When the (001) surface of GaAlP2 in P2/m (6.5 Å film) is calculated with LDA (remark: doubtful: it includes the strain energy of another functional's geometry), the surface formation energy is 1.06 J/m2.

We ran vdW-DF3-opt2 on AlInN2 in P4/mmm, No. 123 and found that its volume is 10.9 Å³ per atom.

When Hf2Zr2Al3 in P6/mmm, No. 191 is calculated with HISS, the N(E) within ~0.4 eV of E_F is 0.371 states/eV per atom.

We ran HISS on a (11-20) slab of Ag3Al in P-6m2, No. 187 (film thickness 7.2 Å) (remark: doubtful: it includes the strain energy of another functional's geometry) and found that its surface formation energy is 0.97 J/m2.

When VPt4 in I4/m, No. 87 is calculated with WC, the N(E) within ~0.2 eV of E_F is 1.211 states/eV per atom.

We ran HSE06 on Ge substituting for Si in Rh2AgSi in P4/mmm (1 in 8) and found that its N(E) within ~0.4 eV of E_F is 0.325 states/eV per atom.

When a Co-on-Al substitution (Co_Al) (site 1 of 2) in Sc9Al3O2 in P-3m1, No. 164 (doped with 16.7% cobalt) is calculated with PBEsol+DMFT, the largest screened d-shell local moment in the paramagnetic phase is 0.483 Bohr magnetons and the largest unscreened (instantaneous) d-shell local moment is 1.597 Bohr magnetons.

When a (100) slab of In3PAs2 in Imm2, No. 44 (film thickness 4.3 Å) is calculated with PBEsol, the surface formation energy is 0.49 J/m2.